Computed values

compound & symmetry & case & method & frequency of the lowest Γ-point optical mode (negative values denote imaginary frequencies) [cm^-1] \\
\hline
ordered Zn0.2Cd0.8S0.4Se0.6 & R3m & +2% biaxial strain in the (0001) plane, other dimensions held & PET-OMAD-S (machine-learned potential) & 26.60 \\